Ra2BiF8 (Imm2) by DFT-r2SCAN -> density of states effective mass for electrons 11 m₀, effective density of states for electrons at T = 300 K 8.9e+20 cm⁻³, valence-band hole effective mass 16 m₀, m*<sub>DOS</sub>,h 13 m₀, VB effective density of states at 300 K 1.1e+21 cm⁻³, VB1–VB2 splitting in the spin channel of the VBM 0.75 eV
Ba<sub>3</sub>BiHf<sub>2</sub>O<sub>9</sub> (P-3m1, #164) by DFT-r2SCAN -> density of states effective mass for electrons 16 m₀, effective density of states for electrons at T = 300 K 1.6e+21 cm⁻³, energy separation to the next conduction band of the same spin 2.91 eV, valence-band hole effective mass 7.1 m₀, m*<sub>DOS</sub>,h 11 m₀, VB effective density of states at 300 K 9.3e+20 cm⁻³
FrCuMnF<sub>6</sub> (P-1, #2) by r2SCAN+U -> density of states effective mass for electrons 5.5 m₀, effective density of states for electrons at T = 300 K 3.2e+20 cm⁻³, energy separation to the next conduction band of the same spin 0.33 eV, absolute energy difference between the majority- and minority-spin conduction band edges 0.08 eV, valence-band hole effective mass 22 m₀, m*<sub>DOS</sub>,h 11 m₀
Cs<sub>8</sub>Au<sub>3</sub>I<sub>4</sub> (C2/m, #12) by r2SCAN+rVV10 -> density of states effective mass for electrons 1.4 m₀, effective density of states for electrons at T = 300 K 4.3e+19 cm⁻³, energy separation to the next conduction band of the same spin 0.07 eV, valence-band hole effective mass 3.9 m₀, m*<sub>DOS</sub>,h 4.9 m₀, VB effective density of states at 300 K 2.7e+20 cm⁻³
Rb<sub>2</sub>Fe<sub>2</sub>Br<sub>7</sub> (P1, #1) by r2SCAN+U+rVV10 -> density of states effective mass for electrons 16 m₀, effective density of states for electrons at T = 300 K 1.7e+21 cm⁻³, energy separation to the next conduction band of the same spin 0.04 eV, m*<sub>DOS</sub>,h 15 m₀, VB effective density of states at 300 K 1.5e+21 cm⁻³, VB1–VB2 splitting in the spin channel of the VBM 0.53 eV